First-principles data

| compound | functional | remark | ΔE_max of the proposed path vs. separately adsorbed reactants [eV] |
|---|---|---|---|
| elementary step *H2O + *I → *HI + *OH on the Si-terminated (011) surface of IrSi (b < a < c setting) | optB88-vdW//rev-vdW-DF2 | the same calculation in rev-vdW-DF2 missed its lab check; a lower minimum lies just before the saddle; probably too high; no saddle, and the path may rise further | 0.43 |